Calculations on a neutral oxygen vacancy defect (VO) (4-fold site) in lithium oxide (LiO2) (P2_1/c) (supercell of 24 atoms, under oxygen-rich conditions) with r2SCAN (remark: doubtful: it includes the strain energy of another functional's geometry) yield a ΔE_f of 1.1 eV.

Calculations on a neutral aluminum vacancy defect (VAl) (next to 2 As and 2 Sb) in Al4As3In4Sb5 (Fmm2) (32-atom host supercell, chemical potentials taken from the elemental phases) with r2SCAN+D3(BJ) yield a ΔE_f of 3.1 eV.

Calculations on a neutral Bi-on-La antisite (site 2 of 2) in La2BiFeO6 (R3) (30-atom cell, from the pure elements) with HSE06 yield a ΔE_f of 6.1 eV.

Calculations on a neutral bromine interstitial (Br_{i}) in cesium rubidium bromide (Cs3RbBr4) (I4/mmm) (32-atom host supercell, chemical potentials taken from the elemental phases) with PBEsol yield a ΔE_f of 0.7 eV.

With PET-MAD-S 1.6 (machine-learned potential), we obtain for a neutral mercury vacancy defect (VHg) (site 2 of 3) in Hg3SeTe5Zn3 (Pm) (24-atom host supercell, chemical potentials taken from the elemental phases) a ΔE_f of 1.5 eV.

Calculations on neutral chlorine on the bromine site (ClBr) (site 1 of 2) in Br2Cl2Re (Immm) (30-atom host supercell, chemical potentials taken from the elemental phases) with r2SCAN+D3(BJ) yield a ΔE_f of -0.3 eV.

With PET-OMat-S (machine-learned potential), we obtain for a neutral ruthenium vacancy defect (VRu) in scandium ruthenium rhodium boride (ScRuRh2B) (P4/mmm) (30-atom host supercell, chemical potentials taken from the elemental phases) a ΔE_f of 0.8 eV.

Calculations on a neutral ruthenium vacancy defect (VRu) in La-Ru-Ga compound LaRu2Ga3 (P6/mmm) (36-atom host supercell, chemical potentials taken from the elemental phases) with r2SCAN yield a ΔE_f of 0.5 eV.

Calculations on neutral sulfur on the gold site (SAu) in AuHS (Aem2) (48-atom host supercell, chemical potentials taken from the elemental phases) with r2SCAN+D4 yield a ΔE_f of 1.5 eV.

Calculations on a neutral H interstitial in Ga3Al5P8 (Amm2) (32-atom cell, from the pure elements) with r2SCAN yield a ΔE_f of 2.0 eV.

Calculations on a neutral Ru vacancy in Ru3Ge7 (Im-3m) (40-atom cell, Ge-rich) with r2SCAN yield a ΔE_f of 1.4 eV.

With r2SCAN+SOC, we obtain for a neutral nitrogen interstitial (N_{i}) in hafnium titanium nitride (HfTi7N8) (Cmmm) (32-atom host supercell, chemical potentials taken from the elemental phases) a ΔE_f of 3.7 eV.

With LDA, we obtain for a neutral Sn vacancy (4-fold site) in TiSn2 (Fddd) (36-atom cell, Ti-rich) (remark: doubtful: it includes the strain energy of another functional's geometry) a ΔE_f of 2.1 eV.

With HSE06, we obtain for neutral silver on the gallium site (AgGa) (9-fold site) in Ag-In-Ga compound Ag6InGa8 (R-3) (30-atom host supercell, chemical potentials taken from the elemental phases) (remark: doubtful: it includes the strain energy of another functional's geometry) a ΔE_f of 0.0 eV.

Calculations on a neutral hafnium vacancy defect (VHf) (site 3 of 3) in Hf3S4Te2 (P3m1) (36-atom host supercell, chemical potentials taken from the elemental phases) with HSE06+D3(BJ) (remark: doubtful: it includes the strain energy of another functional's geometry) yield a ΔE_f of 5.3 eV.

With PBEsol, we obtain for a neutral phosphorus vacancy defect (VP) in As2GaIn3P2 (Fmm2) (32-atom host supercell, chemical potentials taken from the elemental phases) a ΔE_f of 2.4 eV.

With PBEsol, we obtain for a neutral Mg vacancy in MgLaNi4 (F-43m) (24-atom cell, from the pure elements) a ΔE_f of 0.8 eV.

With r2SCAN+D4, we obtain for neutral phosphorus on the gallium site (PGa) (site 4 of 4) in AsGa4InP4 (R3m) (30-atom host supercell, chemical potentials taken from the elemental phases) a ΔE_f of 3.1 eV.

Calculations on neutral magnesium on the ruthenium site (MgRu) in magnesium ruthenium arsenide (MgRuAs) (Pnma) (24-atom host supercell, chemical potentials taken from the elemental phases) with HSE06 (remark: doubtful: it includes the strain energy of another functional's geometry) yield a ΔE_f of 1.0 eV.

With HSE06, we obtain for a neutral nitrogen interstitial (N_{i}) in hafnium nitride (Hf2N) (Pnnm) (supercell of 24 atoms, under nitrogen-rich conditions) (remark: doubtful: it includes the strain energy of another functional's geometry) a ΔE_f of -3.0 eV.

With PBEsol, we obtain for a neutral aluminum vacancy defect (VAl) (site 5 of 5) in Pt-Cu-Al compound Pt2Cu4Al9 (R3) (30-atom host supercell, chemical potentials taken from the elemental phases) a ΔE_f of 1.3 eV.

With r2SCAN+D3(BJ), we obtain for a neutral titanium vacancy defect (VTi) in GeNa2O5Ti (P4/nmm) (36-atom host supercell, chemical potentials taken from the elemental phases) (remark: doubtful: the cell isn't fully relaxed) a ΔE_f of 16.8 eV.

Calculations on a neutral iridium vacancy defect (VIr) (next to 4 Ir and 6 Zn) in Sr-Ir-Zn compound SrIr5Zn7 (C2) (26-atom host supercell, chemical potentials taken from the elemental phases) with r2SCAN-L (remark: doubtful: it includes the strain energy of another functional's geometry) yield a ΔE_f of 1.1 eV.

Calculations on a neutral germanium interstitial (Ge_{i}) in CoGeTe (Pbca) (24-atom host supercell, chemical potentials taken from the elemental phases) with r2SCAN+rVV10 yield a ΔE_f of 3.8 eV.